Computed values

Q: What does GGA-PBEsol give for ScInNb2O8 [P2]?
A: The bulk modulus is 173 GPa.